r²SCAN gives O$_6$Te$_2$Tl in Fd$\bar{3}$m an absorption cross section per unit volume of a small sphere in water from 400 to 700 nm of 5.5 μm²/μm³ and an absorption cross section per unit volume of a small sphere in water from 700 to 1350 nm of 27 μm²/μm³.

r2SCAN+rVV10 predicts that BiSb$_2$Te$_3$Y$_6$ in C2/m has a Fermi-level density of states g(E$_F$) in the presence of SOC of 0.39 per eV per atom.